Relaxed structures from a DFT study of Al on Sn's site in free-standing monolayer SnS (puckered)

They can include metastable forms and reference structures, such as a clean host or a free molecule. Learned potentials proposed many of the starting structures, and made any amorphous part.

A slab (AlS50Sn49, charge -1), relaxed in r2SCAN+rVV10:
100
Lattice="19.7938 0 0 0 21.7673 0 0 0 19" pbc="T T F"
S 2.162 2.338 7.87
Sn 3.989 4.267 7.873
Sn 19.736 21.685 7.864
Sn 3.934 0.119 7.971
Sn 7.978 4.335 8.007
Sn 15.815 4.252 7.993
Sn 0.017 8.669 8.026
Sn 15.757 8.839 7.958
Sn 15.82 0.006 8.109
Sn 11.893 4.339 8.057
Sn 3.873 8.623 8.136
Sn 11.895 8.717 8.056
Sn 7.937 8.763 8.056
Sn 0.001 13.06 8.078
Sn 3.956 13.062 8.109
Sn 7.89 13.082 8.148
Sn 15.825 13.1 8.094
Sn 11.834 13.162 8.133
Sn 0.006 17.391 8.055
Sn 3.981 17.439 8.095
Sn 15.818 17.428 8.117
Sn 7.894 21.694 8.124
Sn 11.859 21.731 8.109
Sn 11.842 17.435 8.181
Sn 7.885 17.486 8.192
S 17.699 7.124 8.253
S 6.012 2.588 8.399
S 5.974 7.016 8.42
S 13.858 6.992 8.434
S 1.996 20.06 8.371
S 13.824 2.544 8.473
S 9.925 2.598 8.482
S 17.796 2.582 8.479
S 9.913 6.992 8.465
S 1.985 11.348 8.514
S 5.921 11.305 8.527
S 17.813 11.341 8.474
S 9.887 11.379 8.546
S 13.8 11.442 8.524
S 1.994 15.689 8.508
S 17.809 15.698 8.524
S 13.852 20.014 8.547
S 17.782 19.987 8.473
S 1.939 6.824 8.557
S 5.942 15.708 8.579
S 9.862 15.72 8.624
S 13.844 15.697 8.585
S 5.965 19.985 8.616
S 9.902 19.983 8.602
Sn 19.579 4.621 8.753
Al 1.893 1.925 10.049
S 0.113 0.477 10.369
S 4.123 4.711 10.427
S 3.762 0.694 10.536
S 7.961 4.786 10.531
S 15.851 4.751 10.486
S 15.789 9.188 10.5
S 11.877 0.438 10.627
S 15.844 0.404 10.631
S 7.9 0.468 10.622
S 11.924 4.807 10.569
S 7.923 9.14 10.594
S 19.782 9.107 10.552
S 11.882 9.159 10.587
S -0.001 13.509 10.604
S 3.949 13.503 10.637
S 15.85 13.514 10.628
S 0.026 17.881 10.569
S 3.929 17.878 10.617
Sn 17.979 6.355 10.734
S 3.933 9.096 10.651
S 7.887 13.508 10.68
S 11.855 13.538 10.675
S 7.913 17.857 10.747
S 11.884 17.869 10.709
S 15.854 17.882 10.65
Sn 5.986 6.511 10.928
Sn 1.969 19.668 10.927
Sn 9.883 2.177 11.018
Sn 13.883 2.17 11.011
Sn 17.89 2.196 10.985
Sn 5.889 2.31 10.954
S 0.932 3.682 11.034
Sn 9.958 6.529 10.984
Sn 13.977 6.533 10.96
Sn 1.937 10.819 11.031
Sn 5.911 10.837 11.047
Sn 17.811 10.815 10.996
Sn 13.866 10.896 11.034
Sn 1.973 15.244 11.036
Sn 17.828 15.231 11.049
Sn 17.832 19.594 11.001
Sn 2.02 6.141 11.063
Sn 9.906 10.869 11.053
Sn 5.909 15.236 11.095
Sn 9.866 15.246 11.136
Sn 13.858 15.231 11.101
Sn 5.934 19.573 11.106
Sn 9.901 19.608 11.132
Sn 13.872 19.628 11.083

A slab (AlS50Sn49, charge -1), relaxed in r2SCAN+rVV10:
100
Lattice="19.7938 0 0 0 21.7673 0 0 0 19" pbc="T T F"
Sn 19.732 21.667 7.83
Sn 3.937 0.122 7.983
S 2.003 2.577 7.951
Sn 4.016 4.337 8.004
Sn 0.046 8.645 8.042
Sn 15.792 8.803 8.035
Sn 0.017 13.045 8.034
Sn 15.809 13.1 8.037
Sn 0.015 17.371 7.966
Sn 3.984 17.41 8.002
Sn 15.814 17.391 7.992
Sn 11.879 21.727 8.028
Sn 15.825 21.761 8.038
Sn 7.924 0.042 8.084
Sn 7.986 4.322 8.069
Sn 15.882 4.297 8.09
Sn 11.93 4.356 8.114
Sn 7.926 8.699 8.14
Sn 11.909 8.676 8.126
Sn 3.972 13.015 8.074
Sn 7.898 13.027 8.095
Sn 11.811 13.118 8.066
Sn 7.873 17.476 8.073
Sn 11.835 17.461 8.052
Sn 3.893 8.592 8.226
S 1.999 20.049 8.326
S 6.029 2.537 8.395
S 17.759 7.101 8.43
S 2.01 15.671 8.427
S 17.821 15.668 8.426
S 13.863 19.99 8.43
S 17.789 19.962 8.381
S 9.958 2.611 8.506
S 13.883 2.583 8.487
S 17.828 2.575 8.543
S 5.951 6.964 8.542
S 9.924 6.954 8.541
S 13.908 6.972 8.53
S 1.99 11.321 8.521
S 5.934 11.27 8.528
S 9.888 11.319 8.532
S 17.817 11.348 8.454
S 13.787 11.424 8.488
S 5.944 15.679 8.482
S 13.845 15.669 8.455
S 9.827 15.752 8.493
S 9.933 19.974 8.451
S 5.893 20.139 8.504
Sn 19.732 4.51 8.729
S 1.926 6.827 8.695
Al 1.804 1.936 10.09
S 0.092 0.398 10.35
S 3.682 0.736 10.531
S 4.078 4.577 10.545
S 0.01 13.536 10.55
S 0.024 17.849 10.48
S 15.85 17.845 10.522
S 3.95 17.879 10.513
S 15.841 0.326 10.56
S 7.981 0.374 10.59
S 11.917 0.39 10.558
S 7.958 4.743 10.601
S 15.973 4.743 10.596
S 11.965 4.79 10.636
S 11.89 9.157 10.642
S 19.774 9.18 10.566
S 15.787 9.27 10.557
S 3.958 13.508 10.591
S 7.902 13.524 10.608
S 15.84 13.533 10.561
S 11.824 13.59 10.589
S 11.877 17.849 10.571
S 7.861 17.944 10.606
S 3.943 9.132 10.72
S 7.928 9.13 10.664
Sn 1.963 19.626 10.872
Sn 17.812 19.559 10.912
Sn 9.888 2.094 11.028
Sn 13.914 2.107 11.001
Sn 17.906 2.096 11.046
Sn 5.74 2.448 10.954
Sn 5.888 6.393 11.041
Sn 14.026 6.479 11.049
Sn 17.958 6.654 10.96
Sn 17.788 10.941 10.986
Sn 13.826 10.957 11.018
Sn 5.924 15.25 11.008
Sn 1.988 15.267 10.965
Sn 9.856 15.303 11.02
Sn 13.832 15.294 10.984
Sn 17.819 15.259 10.963
Sn 5.906 19.647 11.001
Sn 13.852 19.593 10.972
Sn 9.87 19.685 10.992
S 0.764 3.624 11.116
Sn 9.954 6.479 11.057
Sn 1.979 10.88 11.051
Sn 5.93 10.851 11.066
Sn 9.898 10.87 11.057
Sn 1.274 6.344 11.17

A slab (AlS50Sn49, charge -1), relaxed in r2SCAN+rVV10:
100
Lattice="19.7938 0 0 0 21.7673 0 0 0 19" pbc="T T F"
Sn 19.578 4.416 7.782
S 1.817 2.708 7.924
Sn 15.679 4.39 8.008
Sn 15.828 0.009 8.061
Sn 0.046 0.127 8.053
Sn 11.771 4.373 8.108
Sn 3.937 8.624 8.088
Sn 11.788 8.739 8.135
Sn 7.934 8.819 8.073
Sn 15.893 12.985 8.143
Sn 3.951 13.088 8.13
Sn 7.925 13.148 8.11
Sn 11.943 13.122 8.14
Sn 7.965 17.394 8.105
Sn 11.958 17.386 8.1
Sn 15.903 17.428 8.13
Sn 19.783 17.419 8.119
Sn 3.931 17.455 8.13
Sn 7.96 21.683 8.129
Sn 11.884 21.695 8.087
Sn 7.842 4.234 8.162
Sn 15.81 8.755 8.152
Sn 0.026 13.017 8.153
Sn 4.058 21.709 8.184
S 17.615 2.605 8.305
Sn 0.159 8.578 8.274
S 9.87 2.568 8.532
S 13.764 2.653 8.493
S 9.822 6.997 8.549
S 13.784 7.036 8.531
S 17.843 6.974 8.517
S 6.008 7.087 8.48
S 5.942 11.392 8.529
S 9.938 11.461 8.544
S 10.006 15.586 8.5
S 5.904 15.728 8.541
S 6.035 19.875 8.488
S 9.944 19.941 8.526
S 13.848 19.967 8.515
S 1.937 20.088 8.517
S 13.929 11.24 8.568
S 17.87 11.238 8.571
S 1.999 11.328 8.598
S 1.958 15.696 8.556
S 13.969 15.69 8.554
S 17.832 15.655 8.555
S 17.86 20.149 8.56
S 5.944 2.47 8.689
Sn 4.047 4.407 8.745
S 2.11 6.794 8.738
Al 1.341 2.746 10.107
S 19.703 4.531 10.35
S 15.746 4.853 10.546
S 11.871 0.415 10.607
S 15.778 0.463 10.563
S 0.164 0.868 10.568
S 11.77 4.817 10.628
S 4.013 9.179 10.615
S 7.96 9.282 10.597
S 7.91 13.584 10.638
S 8.01 17.731 10.612
S 11.94 17.792 10.627
S 19.759 17.868 10.631
S 4.112 0.103 10.708
S 7.993 0.281 10.66
S 7.803 4.737 10.652
S 15.903 9.039 10.704
S 11.84 9.194 10.663
S 0.012 13.487 10.678
S 11.984 13.502 10.664
S 15.886 13.459 10.657
S 3.957 13.555 10.651
S 3.891 17.928 10.656
S 15.895 17.914 10.66
S 0.062 9.099 10.769
Sn 17.741 2.401 10.888
Sn 13.819 2.159 11.02
Sn 17.728 6.543 10.999
Sn 5.834 6.628 11.008
Sn 13.718 6.552 11.044
Sn 9.924 15.314 11.041
Sn 13.868 19.608 11.046
Sn 1.942 19.67 11.045
Sn 9.864 2.115 11.056
S 3.175 3.52 11.099
Sn 9.705 6.504 11.07
Sn 17.878 10.823 11.105
Sn 2.027 10.858 11.121
Sn 5.963 10.945 11.054
Sn 13.864 10.857 11.086
Sn 9.9 10.988 11.073
Sn 13.926 15.223 11.084
Sn 17.839 15.22 11.082
Sn 1.972 15.258 11.082
Sn 5.94 15.31 11.072
Sn 9.904 19.49 11.064
Sn 17.828 19.634 11.058
Sn 5.861 19.702 11.061
Sn 5.897 1.944 11.195
Sn 2.767 6.224 11.218

A slab (AlS50Sn49, charge -1, net moment 2 μB), relaxed in r2SCAN+rVV10:
100
Lattice="19.7938 0 0 0 21.7673 0 0 0 19" pbc="T T F"
Sn 0.006 8.726 7.617
Sn 4.019 8.772 7.584
Sn 3.879 4.256 7.711
Sn 11.932 8.62 7.731
Sn 7.96 8.663 7.672
Sn 15.848 8.672 7.716
Sn 3.995 13.086 7.665
Sn 7.971 13.095 7.697
Sn 11.884 13.084 7.736
Sn 15.811 13.086 7.728
Sn 19.783 13.08 7.682
Sn 19.706 21.674 7.749
Sn 7.933 4.311 7.78
Sn 3.982 17.429 7.755
Sn 19.783 17.415 7.767
Sn 7.912 17.457 7.817
Sn 11.857 17.476 7.832
Sn 15.8 17.459 7.81
Sn 7.868 0.033 7.906
Sn 3.882 0.097 7.883
Sn 11.951 4.284 7.877
Sn 11.86 21.758 7.901
Sn 15.849 0.036 7.989
S 1.916 2.475 8.028
Sn 16.008 4.141 7.974
S 2.052 7.089 7.965
S 5.963 6.967 8.053
S 17.822 6.992 8.087
S 9.93 11.331 8.119
S 13.844 11.347 8.147
S 1.991 11.363 8.062
S 5.988 11.37 8.084
S 17.793 11.36 8.113
S 1.992 15.689 8.143
S 5.911 2.591 8.215
S 9.927 6.906 8.156
S 13.897 6.901 8.195
S 5.965 15.676 8.164
S 9.871 15.72 8.205
S 13.823 15.718 8.225
S 17.79 15.702 8.183
S 1.998 19.997 8.205
S 9.912 2.592 8.289
S 17.767 19.942 8.286
S 13.819 20.006 8.294
S 5.885 20.092 8.336
S 9.855 20.054 8.323
S 13.902 2.526 8.382
S 17.898 2.437 8.592
Sn 0.106 4.512 9.216
S 3.987 9.18 10.123
Al 1.801 1.772 10.162
S 3.961 4.818 10.2
S 7.931 9.145 10.187
S 11.888 9.129 10.24
S 15.855 9.145 10.24
S 0.024 9.179 10.151
S 0.007 13.493 10.211
S 3.972 13.48 10.197
S 7.937 13.482 10.232
S 0.11 0.19 10.304
S 7.895 4.803 10.287
S 11.863 13.502 10.27
S 15.822 13.502 10.26
S 0.019 17.782 10.304
S 3.983 17.77 10.289
S 11.839 0.412 10.439
S 7.837 0.516 10.424
S 11.898 4.798 10.378
S 15.877 4.798 10.445
S 7.884 17.832 10.364
S 11.825 17.828 10.363
S 15.81 17.817 10.359
S 15.762 0.216 10.52
S 3.753 0.628 10.459
Sn 1.978 6.563 10.508
Sn 17.952 6.437 10.601
Sn 5.888 6.571 10.591
Sn 2.001 10.889 10.589
Sn 5.958 10.893 10.606
Sn 9.908 10.871 10.638
Sn 17.841 10.872 10.636
Sn 9.905 6.531 10.696
Sn 13.912 6.535 10.742
Sn 13.875 10.862 10.668
Sn 1.996 15.21 10.665
Sn 5.949 15.197 10.684
Sn 9.897 15.231 10.723
Sn 13.84 15.226 10.737
Sn 17.817 15.206 10.698
Sn 1.984 19.513 10.736
Sn 9.862 2.186 10.82
Sn 5.857 2.346 10.763
Sn 5.918 19.523 10.812
Sn 17.802 19.487 10.801
Sn 9.885 19.558 10.83
Sn 13.861 19.613 10.824
Sn 13.893 2.052 10.898
Sn 18.063 1.955 11.095
S 0.805 3.312 11.416

A slab (AlS50Sn49, charge -1), relaxed in HSE06:
100
Lattice="19.8228 0 0 0 22.1929 0 0 0 19" pbc="T T F"
Sn 19.548 4.503 7.774
S 1.773 2.819 7.89
Sn 15.658 4.465 8.023
Sn 0.032 0.129 8.093
Sn 11.754 4.433 8.132
Sn 3.934 8.755 8.136
Sn 7.924 8.974 8.105
Sn 11.973 17.694 8.129
Sn 11.892 22.081 8.112
Sn 15.835 22.186 8.096
Sn 7.818 4.267 8.184
Sn 11.769 8.897 8.166
Sn 15.813 8.915 8.181
Sn 0.018 13.244 8.202
Sn 15.912 13.201 8.171
Sn 3.938 13.33 8.177
Sn 7.915 13.404 8.15
Sn 11.952 13.364 8.171
Sn 7.97 17.709 8.151
Sn 15.924 17.738 8.162
Sn 19.8 17.738 8.168
Sn 3.916 17.792 8.192
Sn 4.058 22.09 8.236
Sn 7.968 22.067 8.159
S 17.6 2.684 8.265
Sn 0.176 8.709 8.318
S 9.865 2.612 8.504
S 13.754 2.719 8.472
S 17.857 7.133 8.494
S 6.006 7.23 8.482
S 9.805 7.15 8.542
S 13.775 7.201 8.501
S 13.939 11.465 8.545
S 5.934 11.641 8.527
S 9.933 11.715 8.522
S 10.02 15.894 8.474
S 13.99 15.999 8.534
S 5.887 16.058 8.541
S 6.034 20.263 8.481
S 9.952 20.322 8.509
S 13.866 20.36 8.491
S 1.913 20.501 8.529
S 17.892 11.456 8.561
S 1.993 11.553 8.601
S 1.948 16.02 8.565
S 17.853 15.964 8.551
S 17.887 20.577 8.564
S 5.926 2.49 8.656
Sn 4.015 4.422 8.688
S 2.131 6.921 8.764
Al 1.3 2.855 10.077
S 19.69 4.626 10.334
S 11.881 0.422 10.62
S 15.785 0.493 10.582
S 0.153 0.968 10.578
S 11.754 4.925 10.641
S 15.732 4.977 10.554
S 7.958 9.495 10.619
S 8.04 18.054 10.647
S 11.966 18.139 10.647
S 8.004 0.288 10.68
S 7.785 4.805 10.661
S 15.908 9.218 10.726
S 4.017 9.355 10.655
S 11.835 9.397 10.684
S 15.905 13.717 10.676
S 0.001 13.754 10.717
S 3.946 13.832 10.691
S 11.999 13.774 10.685
S 7.909 13.877 10.671
S 19.768 18.228 10.671
S 3.873 18.313 10.711
S 15.913 18.277 10.679
S 4.146 0.069 10.757
Sn 17.742 2.47 10.843
S 0.049 9.281 10.797
Sn 9.874 2.126 11.022
Sn 13.82 2.176 10.991
S 3.168 3.61 11.04
Sn 9.668 6.592 11.049
Sn 13.698 6.673 11.004
Sn 17.713 6.665 10.964
Sn 5.872 6.761 11.005
Sn 5.955 11.146 11.039
Sn 9.899 11.204 11.043
Sn 9.931 15.607 11.011
Sn 9.923 19.825 11.04
Sn 1.915 20.036 11.046
Sn 13.884 19.971 11.014
Sn 2.024 11.037 11.113
Sn 17.887 11 11.085
Sn 13.867 11.051 11.056
Sn 1.958 15.53 11.08
Sn 13.946 15.487 11.056
Sn 17.851 15.484 11.067
Sn 5.932 15.595 11.061
Sn 17.842 19.996 11.053
Sn 5.858 20.086 11.052
Sn 5.912 1.947 11.161
Sn 2.809 6.315 11.226

A slab (AlS50Sn49, charge -1, net moment 2 μB), relaxed in HSE06:
100
Lattice="19.8228 0 0 0 22.1929 0 0 0 19" pbc="T T F"
Sn 4.029 8.932 7.619
Sn 19.819 8.884 7.646
Sn 3.886 4.304 7.741
Sn 7.978 8.814 7.708
Sn 3.992 13.325 7.699
Sn 7.975 13.341 7.737
Sn 19.808 13.322 7.716
Sn 7.958 4.383 7.834
Sn 11.946 8.774 7.77
Sn 15.86 8.828 7.75
Sn 11.902 13.331 7.779
Sn 15.836 13.331 7.769
Sn 3.985 17.748 7.797
Sn 19.812 17.752 7.817
Sn 19.74 22.084 7.797
Sn 3.899 0.093 7.94
Sn 11.977 4.343 7.946
S 2.053 7.248 7.944
Sn 7.917 17.772 7.863
Sn 11.866 17.806 7.889
Sn 15.823 17.8 7.868
Sn 7.876 0.017 7.976
S 1.933 2.512 8.036
Sn 16.022 4.19 8.046
S 5.978 7.122 8.043
S 1.985 11.598 8.043
Sn 11.861 22.158 7.968
Sn 15.851 0.018 8.066
S 17.838 7.148 8.079
S 5.989 11.608 8.067
S 9.943 11.582 8.111
S 13.867 11.591 8.141
S 17.818 11.598 8.099
S 1.99 16.014 8.134
S 5.931 2.658 8.212
S 9.944 7.056 8.156
S 13.909 7.058 8.199
S 5.962 15.992 8.155
S 9.877 16.033 8.198
S 17.818 16.039 8.179
S 13.847 16.053 8.225
S 2.002 20.425 8.205
S 9.932 2.657 8.307
S 13.821 20.401 8.299
S 17.794 20.356 8.29
S 9.854 20.45 8.342
S 13.918 2.572 8.421
S 5.896 20.5 8.361
S 17.91 2.493 8.646
Sn 0.103 4.561 9.17
S 3.988 9.376 10.148
Al 1.798 1.806 10.163
S 3.973 4.934 10.213
S 7.942 9.348 10.211
S 0.022 9.368 10.17
S 0.003 13.772 10.237
S 3.967 13.752 10.224
S 0.131 0.212 10.346
S 7.91 4.919 10.328
S 11.903 9.336 10.268
S 15.877 9.346 10.265
S 7.938 13.76 10.264
S 11.884 13.789 10.303
S 15.85 13.787 10.292
S 3.979 18.129 10.323
S 0.026 18.154 10.346
S 11.915 4.922 10.43
S 7.886 18.168 10.405
S 11.829 18.174 10.412
S 15.841 18.195 10.41
S 11.835 0.413 10.5
S 7.838 0.555 10.481
S 3.75 0.674 10.5
S 15.891 4.932 10.49
Sn 1.977 6.667 10.46
S 15.754 0.19 10.588
Sn 17.976 6.548 10.573
Sn 5.899 6.687 10.572
Sn 2 11.087 10.561
Sn 5.961 11.095 10.581
Sn 9.918 11.077 10.62
Sn 17.867 11.072 10.612
Sn 1.994 15.491 10.646
Sn 9.922 6.65 10.691
Sn 13.927 6.666 10.741
Sn 13.895 11.067 10.651
Sn 5.948 15.474 10.666
Sn 9.905 15.515 10.708
Sn 13.861 15.515 10.724
Sn 17.845 15.495 10.681
Sn 1.992 19.891 10.725
Sn 9.873 2.211 10.831
Sn 5.858 2.387 10.756
Sn 5.923 19.865 10.821
Sn 9.892 19.897 10.837
Sn 17.834 19.868 10.796
Sn 13.882 19.994 10.822
Sn 13.907 2.031 10.925
Sn 18.146 1.993 11.133
S 0.775 3.372 11.381

A slab (AlS50Sn49, charge -2, net moment 1 μB), relaxed in r2SCAN+rVV10:
100
Lattice="19.7938 0 0 0 21.7673 0 0 0 19" pbc="T T F"
S 2.174 2.344 7.866
Sn 4.009 4.263 7.868
Sn 19.74 21.68 7.864
Sn 3.944 0.107 7.972
Sn 15.792 4.249 7.989
Sn 7.988 4.327 7.995
Sn 11.883 4.326 8.035
Sn 11.885 8.729 8.049
Sn 15.751 8.857 7.974
Sn 3.881 8.63 8.148
Sn 0.02 8.679 8.056
Sn 7.943 8.775 8.056
Sn 0.005 13.068 8.093
Sn 3.958 13.069 8.119
Sn 7.894 13.092 8.148
Sn 15.822 13.112 8.105
Sn 11.832 13.172 8.125
Sn 0.008 17.391 8.059
Sn 3.984 17.437 8.098
Sn 15.816 17.426 8.116
Sn 7.907 21.684 8.115
Sn 11.856 21.709 8.083
Sn 15.811 21.762 8.102
Sn 11.842 17.431 8.164
Sn 7.89 17.481 8.182
S 17.693 7.141 8.269
S 6.024 2.585 8.391
S 5.983 7.03 8.423
S 13.85 7.01 8.423
S 1.996 20.057 8.368
S 13.812 2.539 8.456
S 9.928 2.587 8.458
S 17.786 2.59 8.461
S 9.911 7.002 8.453
S 5.922 11.317 8.533
S 1.988 11.352 8.526
S 9.888 11.392 8.541
S 17.815 11.352 8.487
S 13.798 11.453 8.524
S 1.995 15.69 8.51
S 17.812 15.701 8.529
S 13.85 20.004 8.532
S 17.783 19.992 8.47
S 1.944 6.827 8.569
S 5.942 15.712 8.581
S 9.862 15.719 8.609
S 13.846 15.697 8.578
S 5.966 19.99 8.612
S 9.905 19.967 8.581
Sn 19.563 4.632 8.761
Al 1.898 1.935 10.043
S 0.114 0.493 10.368
S 4.155 4.712 10.426
S 3.767 0.701 10.536
S 15.827 4.748 10.485
S 7.972 4.775 10.53
S 15.782 9.199 10.519
S 11.874 0.429 10.615
S 15.837 0.404 10.631
S 7.911 0.457 10.624
S 11.917 4.809 10.555
S 19.781 9.117 10.58
S 7.928 9.151 10.603
S 11.878 9.173 10.587
S -0.001 13.52 10.622
S 15.848 13.518 10.645
S 0.025 17.889 10.578
S 3.932 17.885 10.626
Sn 17.956 6.332 10.743
S 3.942 9.105 10.665
S 3.953 13.513 10.652
S 7.889 13.513 10.69
S 11.854 13.553 10.677
S 7.914 17.858 10.75
S 11.883 17.87 10.706
S 15.854 17.88 10.659
Sn 6.016 6.509 10.934
Sn 1.971 19.668 10.93
Sn 9.89 2.168 11.008
Sn 13.867 2.159 11.005
Sn 17.871 2.196 10.965
Sn 5.911 2.298 10.953
S 0.948 3.697 11.035
Sn 9.956 6.525 10.978
Sn 13.957 6.536 10.951
Sn 1.943 10.824 11.045
Sn 17.804 10.826 11.01
Sn 13.856 10.908 11.041
Sn 1.977 15.251 11.045
Sn 17.825 19.593 11.006
Sn 2.067 6.137 11.067
Sn 5.923 10.845 11.057
Sn 9.905 10.882 11.058
Sn 5.918 15.239 11.107
Sn 13.855 15.242 11.105
Sn 17.821 15.238 11.061
Sn 9.866 15.256 11.136
Sn 5.943 19.571 11.109
Sn 9.902 19.605 11.128
Sn 13.866 19.621 11.082

A slab (AlS50Sn49, charge +1), relaxed in HSE06:
100
Lattice="19.8228 0 0 0 22.1929 0 0 0 19" pbc="T T F"
S 2.035 2.625 7.801
Sn 4.106 4.458 7.873
Sn 19.77 22.029 7.926
Sn 8.031 4.394 8.04
Sn 3.948 0.013 8.092
Sn 0.05 4.396 8.107
Sn 11.917 4.372 8.11
Sn 15.828 4.5 8.136
Sn 7.972 8.909 8.131
Sn 15.842 22.123 8.139
Sn 0.053 8.842 8.202
Sn 3.956 8.842 8.18
Sn 11.881 8.92 8.18
Sn 15.864 8.863 8.208
Sn 0.023 13.275 8.239
Sn 3.979 13.282 8.222
Sn 0.007 17.656 8.185
Sn 3.976 17.684 8.208
Sn 15.861 17.698 8.242
Sn 7.91 22.143 8.175
Sn 11.89 22.11 8.165
Sn 7.914 13.304 8.251
Sn 11.933 13.271 8.297
Sn 15.89 13.285 8.267
Sn 7.947 17.694 8.276
Sn 11.898 17.72 8.275
S 6.005 2.695 8.38
S 17.804 2.757 8.431
S 5.994 7.153 8.442
S 9.947 2.625 8.493
S 13.914 2.688 8.534
S 1.98 7.037 8.546
S 9.935 7.155 8.534
S 1.992 20.434 8.451
S 17.835 20.366 8.537
S 17.903 7.085 8.561
S 13.851 7.186 8.563
S 2.007 11.545 8.616
S 5.945 11.527 8.61
S 17.845 11.532 8.628
S 9.921 11.585 8.635
S 1.993 15.939 8.613
S 5.965 15.968 8.65
S 17.849 15.95 8.634
S 9.899 20.407 8.603
S 13.885 20.376 8.579
S 13.948 11.475 8.653
S 9.928 15.945 8.676
S 13.874 15.982 8.682
S 5.878 20.473 8.654
Al 1.777 2.158 9.987
S 0.113 0.635 10.395
S 4.113 4.833 10.434
S 15.902 0.459 10.639
S 3.62 0.933 10.557
S 7.96 4.862 10.571
S 11.873 4.865 10.632
S 11.91 0.446 10.678
S 7.866 0.517 10.663
S 0.681 4.068 10.657
S 15.826 5.027 10.68
S 3.967 9.245 10.715
S 0.042 9.329 10.729
S 7.926 9.297 10.678
S 11.873 9.359 10.734
S 0.033 18.216 10.695
S 3.933 18.212 10.721
S 15.977 9.167 10.79
S 0.011 13.725 10.77
S 3.977 13.75 10.755
S 7.924 13.746 10.789
S 11.947 13.69 10.834
S 15.878 13.764 10.794
S 7.914 18.229 10.796
S 11.888 18.245 10.789
S 15.892 18.222 10.765
Sn 17.895 2.262 10.946
Sn 5.875 2.389 10.944
Sn 9.89 2.181 11.037
Sn 2.095 6.339 11.017
Sn 6.016 6.624 10.951
Sn 9.912 6.603 11.041
Sn 1.97 19.991 11.004
Sn 13.899 2.166 11.053
Sn 13.765 6.64 11.081
Sn 17.584 6.951 11.071
Sn 2.035 11.034 11.136
Sn 5.934 10.999 11.123
Sn 17.928 11.064 11.143
Sn 1.997 15.481 11.145
Sn 17.859 19.939 11.074
Sn 9.909 19.994 11.138
Sn 13.889 19.979 11.12
Sn 13.834 11.049 11.155
Sn 9.861 11.061 11.151
Sn 9.924 15.446 11.191
Sn 5.939 15.485 11.175
Sn 13.904 15.491 11.199
Sn 17.87 15.488 11.162
Sn 5.93 19.922 11.154

A slab (AlS50Sn49, charge +1), relaxed in HSE06:
100
Lattice="19.8228 0 0 0 22.1929 0 0 0 19" pbc="T T F"
S 2.03 2.634 7.816
Sn 4.102 4.472 7.897
Sn 19.766 22.042 7.932
Sn 3.944 0.026 8.102
Sn 0.047 4.399 8.123
Sn 8.02 4.413 8.063
Sn 11.906 4.394 8.127
Sn 15.825 4.508 8.145
Sn 7.961 8.914 8.141
Sn 15.832 22.145 8.146
Sn 3.944 8.849 8.194
Sn 0.053 8.854 8.208
Sn 11.877 8.919 8.18
Sn 15.863 8.864 8.198
Sn 0.016 13.282 8.226
Sn 3.972 13.291 8.216
Sn 7.909 13.307 8.243
Sn 0.002 17.677 8.18
Sn 3.974 17.699 8.204
Sn 15.851 17.709 8.227
Sn 11.881 22.128 8.173
Sn 7.906 22.161 8.189
Sn 11.924 13.277 8.284
Sn 15.882 13.296 8.252
Sn 7.937 17.706 8.267
Sn 11.889 17.732 8.262
S 5.998 2.707 8.4
S 17.802 2.761 8.446
S 9.937 2.646 8.51
S 13.908 2.704 8.542
S 5.983 7.16 8.461
S 9.927 7.159 8.543
S 1.988 20.443 8.453
S 17.827 20.382 8.532
S 1.97 7.041 8.562
S 17.896 7.102 8.56
S 13.848 7.187 8.567
S 5.939 11.534 8.602
S 13.938 11.488 8.641
S 17.839 11.541 8.615
S 2 11.555 8.612
S 9.916 11.587 8.629
S 1.988 15.956 8.597
S 5.961 15.974 8.639
S 17.841 15.966 8.617
S 9.893 20.421 8.608
S 13.876 20.395 8.579
S 9.918 15.961 8.664
S 13.865 15.992 8.667
S 5.873 20.488 8.662
Al 1.767 2.158 10
S 0.106 0.634 10.406
S 4.11 4.846 10.459
S 15.893 0.466 10.649
S 3.613 0.937 10.571
S 7.952 4.879 10.595
S 7.862 0.528 10.679
S 11.905 0.46 10.688
S 0.675 4.068 10.676
S 11.87 4.882 10.651
S 15.827 5.039 10.686
S 0.033 9.347 10.732
S 3.958 9.268 10.726
S 7.919 9.312 10.685
S 11.872 9.367 10.732
S 3.969 13.762 10.748
S 0.024 18.223 10.692
S 3.929 18.215 10.72
S 15.972 9.182 10.779
S 0 13.74 10.755
S 11.939 13.705 10.82
S 7.921 13.755 10.779
S 15.869 13.776 10.777
S 7.906 18.234 10.79
S 11.883 18.247 10.778
S 15.883 18.229 10.752
Sn 17.889 2.263 10.96
Sn 5.866 2.396 10.961
Sn 2.084 6.341 11.033
Sn 6.009 6.641 10.972
Sn 1.966 19.996 11.004
Sn 9.885 2.194 11.053
Sn 13.891 2.18 11.061
Sn 9.907 6.621 11.054
Sn 13.765 6.654 11.089
Sn 17.574 6.97 11.072
Sn 5.926 11.022 11.118
Sn 2.023 11.056 11.135
Sn 9.859 11.073 11.146
Sn 13.828 11.066 11.143
Sn 17.918 11.085 11.133
Sn 1.988 15.497 11.129
Sn 17.859 15.503 11.145
Sn 17.848 19.947 11.068
Sn 9.904 19.995 11.14
Sn 13.881 19.984 11.117
Sn 5.937 15.494 11.164
Sn 9.919 15.462 11.179
Sn 13.896 15.505 11.184
Sn 5.925 19.927 11.159
